Computed values

optB88-vdW//rev-vdW-DF2 predicts that Ni(cyclo[C(CHCH3)CHCHCHCH]) adsorbed on Al-terminated NiAl(100) (remark: the same calculation in rev-vdW-DF2 missed its lab check) has a formation energy E_f with respect to solid nickel and gaseous CH4 and H2 of 4.69 eV. HSE06 predicts that an O atom (bonded to 3 Al at 1.83 to 1.85 Å; 2.3 Å from the defect's centre; 2.7 Å into the amorphous Al2O3 from the interface) at an O vacancy (charge 0; 2.8 Å into the amorphous Al2O3 from the interface) in a stack of Al2O3/Si(001) (remark: one small model of the interface) has a net charge on O from ground-state IAO population analysis of -0.89 e. LAK on r2SCAN geometries gives an O atom (bonded to 2 In and 2 Zn; 3.72 Å from the defect) at interstitial H (charge -1; as H on metal; nearest metals Zn at 1.6 Å, Zn at 1.7 Å, Zn at 2.0 Å, Zn at 2.6 Å and Zn at 3.4 Å) in amorphous In-Zn-O with In:Zn = 1:3 (remark: such values missed their lab check; a learned potential made the glass; usually not the lowest form at this charge; the sign means little, as η is near 1) an oxygen-17 quadrupolar coupling C_Q of 2.38 MHz. DD-PBE0 on HSE06 geometries predicts that Sn on Hf's site next to interstitial Cu in monoclinic HfO2 [P21/c] (charge +2, spin 1/2, about C1 symmetry, nucleus: Cu with 4 O at 1.90 to 1.93 Å, 1 Sn at 2.53 Å and 1 Hf at 2.56 Å, part of the defect and with the most spin) (remark: transition-metal guests' couplings missed their lab check; the orbital term is left out, and may be large) has a dipolar ⁶³Cu hyperfine coupling A_dip (A∥ = A_iso + 2A_dip) of -255 MHz. binary-encounter-Bethe (BEB) theory on G0W0 levels//ωB97X-D3(BJ) predicts that gaseous Mo(NtBu)(NH2)2 (name: diamido(tert-butylimido)molybdenum) (remark: not checked against measurements; a ground state's spin is unsure) has a total electron-impact ionization cross section at 50 eV of 25.6 Å², a total electron-impact ionization cross section at 70 eV of 26.8 Å², a total electron-impact ionization cross section at 100 eV of 25.9 Å², a total electron-impact ionization cross section at 200 eV of 20.4 Å², a total electron-impact ionization cross section at 500 eV of 11.9 Å² and a total electron-impact ionization cross section at 1000 eV of 7.20 Å². HSE06-D3(BJ)//r2SCAN+rVV10 predicts that the etch step *PH2 + *PH → *P + PH3(g) (PH3 forming from PH2 and a neighbouring PH; once the site has reacted with 3 HCl) on bare (110) facet of InP (surface unit cell of 1.47 nm²) (remark: not checked against measurements; a higher saddle may lie on the way; the initial surface may have a lower form; the reference surface relaxed to a lower form; the saddle covers only a later part of the step; the saddle covers only part of the step) has an Ea,rev (from the adsorbed products) of 0.27 eV. B3LYP-D4/C-PCM predicts that hydrolytic cleavage of the silicon–oxygen bond of the SiGe model compound Si(GeH3)3-OH by H2O in an aqueous medium (+3 explicit H2O, pure H2O, associative) (remark: this method missed its lab check) has a Gibbs free energy rise ΔG (25 °C, between the two barrier-defining points of ωB97M-V) of 95.1 kJ mol⁻¹. LAK on r2SCAN geometries gives a Ga atom (bonded to 4 O; 2.43 Å from the defect) at an O vacancy holding two H (charge +2; as one H on metal and a hydroxyl; the missing O was bonded to 3 Ga; nearest metals Ga at 2.0 Å, Ga at 2.1 Å, Ga at 2.3 Å, Ga at 2.8 Å and Ga at 3.1 Å) in amorphous In-Ga-O with In:Ga = 1:2 (remark: such values missed their lab check; a learned potential made the glass) a ⁷¹Ga C_Q of -22.4 MHz. HSE06 gives the complex formed by chlorine incorporated on the carbon sublattice and a silicon-site vacancy (Cl_C–V_Si) in 4H-SiC (ground-state configuration in each charge state) (remark: the spin is unsure; its two charges lie on unlike sites or axes; not checked against measurements) a (+1/0) thermodynamic transition level above the valence band edge of 1.53 eV, a dε(+1/0)/dP, referenced to the VBM of 1 meV/GPa and a d[EC − ε(+1/0)]/dP of 1 meV/GPa. ωB97M-V//r2SCAN+rVV10 gives CH4 adsorbed on α-quartz SiO2(10-10) with 7.6 vicinal silanols per nm² (coverage 0.76 per nm², intact) (remark: the same calculation in r2SCAN+rVV10 missed its lab check) an E_ads (negative for stable adsorption) of -0.15 eV. harmonic transition-state theory on optB88-vdW//rev-vdW-DF2 gives the reaction NH3* → NH2* + H* on Ir(211) precovered with 1.6 (EtCp) per nm² (1.82 nm² cell) (remark: the same calculation in rev-vdW-DF2 missed its lab check on clean surfaces' barriers; any barrier to entering the layer is left out) a base-10 logarithm of the reaction probability per incident gas molecule at 300 °C, if not blocked by the layer of -0.2. harmonic transition-state theory on rev-vdW-DF2 gives the reaction Hf(CH3O)(MeCp)2(CH3)(NH3)* → Hf(CH3O)(MeCp)2(CH3)* + NH3* on Hf/N-terminated HfN(100) (remark: this method missed its lab check on barriers; the barrier may be far too high, as the path may not begin at the reactant's lowest pose; only an estimate, as no saddle converged) a 200 °C forward rate constant, log10(k/s⁻¹) of 0.4, a 300 °C forward rate constant, log10(k/s⁻¹) of 2.8, a 400 °C forward rate constant, log10(k/s⁻¹) of 4.4 and a log₁₀(k_−1/s⁻¹), reverse step, per site with θ = 1 for each reacting adsorbate, T = 300 °C of 0.7. HISS predicts that defect complex of an oxygen vacancy and an added fluorine atom near the a-HfO2/a-SiO2 heterointerface (distance from interface 1 into the amorphous SiO2: 0.8 Å) (remark: one site in one model; not checked against measurements) has a passivation reaction energy at the midgap Fermi level of amorphous HfO2, chemical potential set by F2 molecules (negative if exothermic) of -4.59 eV and a passivation reaction energy at the midgap Fermi level of amorphous HfO2, HF consumed and 1/2 H2 formed (negative if exothermic) of -1.55 eV. HSE06 on r2SCAN+rVV10 geometries predicts that single-layer TaOBr2 with the NbOI2-type structure (optimized from a polar starting geometry) (remark: not checked against measurements; it has no polar well) has a theoretical band gap of 1.86 eV. PBE0-D3(BJ)//ωB97X-D3(BJ) gives the gas-phase abstraction NbH3Cp2 + O → NbH2Cp2 + OH (remark: the same calculation in ωB97M-V missed its lab check on transition metals' reaction enthalpies) a ΔHr(T = 298 K) of -176.0 kJ mol⁻¹. r2SCAN gives In and Gd co-doped wurtzite AlN (4.17% and 4.17% of cation sites, respectively) (fully relaxed, one Al44In2Gd2N48 SQS, uniform switching through the layered hexagonal (P6_3/mmc) structure) (remark: the same calculation in r2SCAN+rVV10 missed its lab check; real films switch at far lower fields) an Ec (intrinsic, max. path slope, forward) of 32.6 MV/cm and an intrinsic coercive field from max. dE/dP along the path, backward switching of 32.0 MV/cm.